Simulation summary

Formula & Case & Method & Remark & Energetically favored charge state with the Fermi level at the top of the valence band of amorphous InGa₃Zn₂O₈ [e] & Stable charge state with the Fermi level at the conduction band minimum of a-InGa₃Zn₂O₈ [e] \\
\hline
O interstitial near the amorphous Al₂O₃/amorphous InGa₃Zn₂O₈ interface & z = 1.6 Å into a-InGa₃Zn₂O₈ (z = 0 at interface 2), nearest bonded atoms 1 O at q = +2, 2 Ga and 1 Zn at q = -2 & TASK & one site in one model; shallow levels aren't counted; includes a wider rearrangement of the stack & 2 & -2 \\
near-interfacial V_O defect with one N atom added, a-HfO₂ on a-InGa₃Zn₂O₈ & d_int = 6.3 Å (in a-InGa₃Zn₂O₈, from interface #1) & HISS & one site in one model; shallow levels aren't counted & 1 & -1 \\